Calculated properties

With LDA (VWN), we obtain for Mg2HgMnTe4 (space group P3m1, trigonal) (remark: not the ground state; doubtful: the gap is so narrow that the bands may be inverted) a hole effective mass m_h* harmonically averaged over directions of 0.213 m0. With MACE-MPA-0 (machine-learned potential), we obtain for RuPd4PtSi3 (space group Amm2, orthorhombic) a G_VRH of 58.60 GPa, an isotropic Young's modulus in the Voigt–Reuss–Hill (VRH) scheme of 159.1 GPa, a Poisson's ratio (Hill) of 0.358, a longitudinal sound speed in the polycrystalline material of 5.047 km/s, a transverse acoustic velocity v_T in polycrystalline form of 2.376 km/s and an elastic-constant Debye temperature T_D of 327.8 K. With SCAN0, we obtain for silicon diselenide (space group P-3m1, trigonal) (-2% uniaxial strain along [11-20]) a calculated bandgap of 1.8 eV. In experiments on unstrained SiSe2 (phase not stated), the band gap is 2.4 eV. Calculations on BaSrIn2Sb2 (space group P-3m1, trigonal) (on the lattice of BaSrAg2Sb2) with HSEsol yield a calculated bandgap of 0.0 eV.